{"formula": "tetragonal TiVO4", "sg": "I-4m2, #119", "xc": "PW91", "density of states within about 0.2 eV of the Fermi level [states/eV per atom]": 0.554, "spin polarisation near the Fermi level [%]": 95.02, "largest spin moment on one atom [μB]": 0.943}
{"formula": "PbGe", "sg": "I-4m2", "case": "on the lattice of SnGe", "xc": "r²SCAN", "density of states within about 0.2 eV of the Fermi level [states/eV per atom]": 0.412, "mean Fermi velocity [10⁵ m/s]": 12.97}
{"formula": "Ta2Nb3C5", "sg": "Immm", "case": "+0.75% uniaxial strain along [100]", "xc": "r²SCAN", "volume [Å³/atom]": 11}
{"formula": "trigonal LaYAl2O6", "sg": "P-3m1, #164", "xc": "MACE-MPA-0 (machine-learned potential)", "shear modulus (Hill average) [GPa]": 35.55, "Young's modulus (Hill average) [GPa]": 98.75, "elastic constant C11 [GPa]": 149.8, "elastic constant C12 [GPa]": 137.6, "elastic constant C13 [GPa]": 133.7, "elastic constant C33 [GPa]": 268.8}
{"formula": "InMnO3", "sg": "P63/mmc", "case": "spins alternating (0001) planes", "xc": "GGA-PBEsol", "volume [Å³/atom]": 11}
{"formula": "Sc5Al2N7", "sg": "R-3m", "xc": "RPBE", "calculated band gap [eV]": 0.2}
{"formula": "AlB2-type yttrium disilicide", "case": "constrained to the YGa2 lattice", "xc": "PET-MAD-S 1.6 (machine-learned potential)", "shear modulus (Hill average) [GPa]": 13.76, "Young's modulus (Hill average) [GPa]": 38.51, "elastic constant C11 [GPa]": 87.74, "elastic constant C12 [GPa]": 79.27, "elastic constant C13 [GPa]": 32.49, "elastic constant C33 [GPa]": 111.0}
{"formula": "ZrTe5", "case": "sheet, +0.8% biaxial strain in its plane", "xc": "r²SCAN", "work function [eV]": 4.5}
{"formula": "tetragonal ZrHf3O8", "sg": "P-4m2, #115", "xc": "GGA-PBE", "density [g/cm³]": 7.319, "mean distance to the nearest neighbour [Å]": 2.070, "lattice constant a [Å]": 4.010, "lattice constant c [Å]": 10.65, "mean distance from the Hf site to its 6 nearest neighbours [Å]": 2.092}
{"formula": "CuAu-ordered Ga2AsSb", "xc": "MACE-MPA-0 (machine-learned potential)", "volume [Å³/atom]": 27}
{"formula": "BaCaSi4", "sg": "P-3m1", "xc": "r2SCAN+rVV10", "density of states within about 0.2 eV of the Fermi level [states/eV per atom]": 0.224}
{"formula": "tetragonal CoNiSi2", "sg": "P4/mmm, #123", "case": "biaxially strained by -3.6% in the (100) plane, cell otherwise fixed", "xc": "GFN1-xTB (tight binding)", "remark": "without LO-TO splitting", "highest zone-center phonon frequency [cm-1]": 391}